Computed values

## amorphous InGaO_x (In/Ga = 1/5), In atom (bonded to 5 O; 3.45 Å from the defect) at an O vacancy (charge 0; the missing O was bonded to 3 Ga; nearest metals Ga at 1.5 Å, Ga at 1.6 Å, Ga at 2.3 Å, In at 3.5 Å and Ga at 3.7 Å)
r2SCAN results
remark: not checked against measurements; a learned potential made the glass; with the core hole its sign may differ
initial-state chemical shift of the In 1s binding energy from its mean in the defect-free film: -0.18 eV
change in the atom's initial-state In 1s binding energy on introducing the defect: 0.04 eV